Simulation summary

Formula & Space group & Case & Theory & Remark & Result \\
\hline
a-SiO$_2$ slab with 4.1 surface OH per nm² & - & reaction O-H* + WF6 → O-WF5* + HF, 1.45 nm² surface unit cell & optB88-vdW//r2SCAN+rVV10 & r2SCAN+rVV10 missed its lab check on barriers; one patch of a glass that a learned potential made; the slab has a lower form & activation energy E$_a$ referenced to the adsorbed state 0.76 eV; E$_{TS}$ relative to the separated reactants 0.11 eV \\
B/P co-doped amorphous silica (3 B and 2 P per 14 Si, Si$_{28}$B$_6$P$_4$O$_{75}$ supercell) & - & one HF molecule, TS structure at the bottleneck window of one cell, a ring made up of 5 Si, 1 B, 1 P and 7 O, centered 2.23 Å from the nearest atom of the guest-free glass, shortest contact r(H···O) = 1.66 Å & r2SCAN+rVV10 & the glass is a bond-switching model; for the intact gas, which may also react with the glass & net Bader charge on the molecule -0.04 e; bond length of the molecule 0.953 Å; Δr$_{max}$ of the host atoms 0.41 Å; glass strain energy 0.26 eV \\
an O vacancy with added H near the interface of amorphous HfO2 on amorphous InGa3Zn2O8 & - & 1.4 Å into the amorphous InGa3Zn2O8 from interface 1 & r²SCAN & one site in one model; includes a wider rearrangement of the stack; the passivant doesn't stay bonded at the defect; not checked against measurements & binding energy of H relative to a free H atom (positive if bound), charge state +1 before and after binding 3.20 eV \\
ZrHfO$_4$ & Pc & Mg$_\text{Hf}$ center, μ$_{tot}$(q = 0) = 0 μB, μ$_{tot}$(q = -1) = 1 μB & HISS & the same atoms are lower as another defect; one charge is never the lowest (negative U); this method missed its lab check & (0/-) level relative to the valence band maximum 2.24 eV; (0/-) level's depth below the conduction band minimum 4.25 eV \\
gaseous MoSCl3 & - & name: trichlorosulfidomolybdenum & ωB97M-V without VV10//ωB97X-D3(BJ) & not checked against measurements & static electronic polarizability (α$_{xx}$ + α$_{yy}$ + α$_{zz}$)/3 16.1 Å3 \\
bixbyite In2O3 & Ia-3 & Cu on In's site, S6-symmetric In site, charge +2, no free-carrier scattering & PBEsol (partly with r2SCAN force constants) + T-matrix and Boltzmann transport & the same calculation in r2SCAN missed its lab check on dopants that give free carriers; the defect's scattering is probably a little low; sensitive to a small gap between the defect's levels & defect density required to reduce the lattice thermal conductivity by 10% at room temperature 1e+20 per cm³ \\
dissociation of ZnF(OH) into Zn(OH) and F in the gas phase & - & - & CCSD(T)//ωB97X-D3(BJ) & not checked against measurements & ΔE$_{diss}$(0 K) 5.38 eV \\
the aqueous equilibrium [Hf(OH)2(H2O)6]²⁺ + NO3⁻ + H⁺ ⇌ [Hf(NO3)(OH)(H2O)5]²⁺ + 2 H2O & - & ligand, in any protonation state: nitrate & r2SCAN-D4/SMD//B3LYP-D4 with 12 explicit outer waters & not checked against measurements, and ωB97M-V/SMD's mean absolute error on binding constants is 1.8 log units & log K at 25 °C 3.0 \\
amorphous Ga-Zn oxide (Ga:Zn = 5:1) & - & O atom (bonded to 3 Ga; 3.43 Å from the defect) at interstitial H (charge -1; as a hydroxyl; nearest metals Ga at 2.3 Å, Zn at 2.8 Å, Ga at 3.0 Å, Ga at 3.1 Å and Ga at 3.1 Å) & HSE06 on r2SCAN geometries & such values missed their lab check; a learned potential made the glass; metals trap two of the electrons, and in HSE06 such forms are almost never as stable as charge +1; the sign means little, as η is near 1 & C_Q(¹⁷O) 4.34 MHz \\
CH* → C* + H* on Al/Co-terminated CoAl(110) & - & - & RPBE//rev-vdW-DF2 & - & reaction barrier measured from the adsorbed reactant 1.14 eV \\
the gas-phase dissociation InMe3(SMe2) → InMe3 + Me2S & - & - & B2GP-PLYP-D3(BJ)//ωB97X-D3(BJ) & not checked against measurements & ΔE$_{diss}$(0 K) 0.61 eV \\
gaseous TiH3Cl & - & name: chlorotrihydridotitanium & ωB97M-V//ωB97X-D3(BJ) & - & energy change of the cation on relaxation from the neutral geometry (with rearrangement) -3.91 eV; energy of the relaxed anion relative to the anion at the neutral geometry -0.35 eV \\